First-principles data

compound, symmetry, case, method, result
magnesium hafnate (MgHfO3), "R-3, no. 148", (01-12) slab, r²SCAN, adsorption energy of whole H2 in r2SCAN -0.21 eV
CuGeAsSe (100), "Pmn21, no. 31", -, r²SCAN, surface energy 0.5 J/m2